First-principles data

Na5Pr4Ge4O16F (I-4, No. 82) was studied in r²SCAN, where its Pugh ratio (K/G) equals 2.35, its longitudinal elastic wave velocity (vl) equals 5.31 km/s, its transverse acoustic velocity equals 2.76 km/s, its average sound velocity equals 3.09 km/s, its characteristic Debye temperature Θ equals 382 K and its minimum lattice thermal conductivity equals 1.0 W m⁻¹ K⁻¹.
CuVO3 (Cm, No. 8) was studied in r²SCAN, where its Pugh ratio (K/G) equals 1.52, its longitudinal elastic wave velocity (vl) equals 3.07 km/s, its transverse acoustic velocity equals 1.82 km/s, its average sound velocity equals 2.02 km/s, its characteristic Debye temperature Θ equals 246 K and its minimum lattice thermal conductivity equals 0.63 W m⁻¹ K⁻¹.
Sc2FeNiC (P4/mmm, No. 123) was studied in r²SCAN (remark: metallic, and in good metals electrons carry most of the heat), where its Pugh ratio (K/G) equals 1.76, its longitudinal elastic wave velocity (vl) equals 6.63 km/s, its transverse acoustic velocity equals 3.77 km/s, its average sound velocity equals 4.19 km/s, its characteristic Debye temperature Θ equals 509 K and its minimum lattice thermal conductivity equals 1.3 W m⁻¹ K⁻¹.
Within r²SCAN, Zr3MnAl3Ge2 (P-62m, No. 189) (remark: metallic, and in good metals electrons carry most of the heat) is found to have a Pugh ratio (K/G) of 1.52, a longitudinal elastic wave velocity (vl) of 6.23 km/s, a transverse acoustic velocity of 3.69 km/s, an average sound velocity of 4.09 km/s, a characteristic Debye temperature Θ of 472 K and a minimum lattice thermal conductivity of 1.1 W m⁻¹ K⁻¹.
Within r²SCAN, Hf3Fe4P4 (Immm, No. 71) (remark: metallic, and in good metals electrons carry most of the heat) is found to have a Pugh ratio (K/G) of 1.92, a longitudinal elastic wave velocity (vl) of 5.44 km/s, a transverse acoustic velocity of 3.02 km/s, an average sound velocity of 3.36 km/s, a characteristic Debye temperature Θ of 416 K and a minimum lattice thermal conductivity of 1.1 W m⁻¹ K⁻¹.
Mg5Zn (P4/mmm, No. 123) was studied in r²SCAN (remark: metallic, and in good metals electrons carry most of the heat), where its Pugh ratio (K/G) equals 2.88, its longitudinal elastic wave velocity (vl) equals 5.05 km/s, its transverse acoustic velocity equals 2.46 km/s, its average sound velocity equals 2.76 km/s, its characteristic Debye temperature Θ equals 299 K and its minimum lattice thermal conductivity equals 0.73 W m⁻¹ K⁻¹.
Within r²SCAN, FeNi2 (Immm, No. 71) (remark: metallic, and in good metals electrons carry most of the heat) is found to have a Pugh ratio (K/G) of 2.38, a longitudinal elastic wave velocity (vl) of 6.02 km/s, a transverse acoustic velocity of 3.12 km/s, an average sound velocity of 3.50 km/s, a characteristic Debye temperature Θ of 469 K and a minimum lattice thermal conductivity of 1.4 W m⁻¹ K⁻¹.
Within r²SCAN, La2CuSnO6 (P21/m) is found to have a Pugh ratio (K/G) of 2.34, a longitudinal elastic wave velocity (vl) of 5.74 km/s, a transverse acoustic velocity of 3.00 km/s, an average sound velocity of 3.35 km/s, a characteristic Debye temperature Θ of 424 K and a minimum lattice thermal conductivity of 1.2 W m⁻¹ K⁻¹.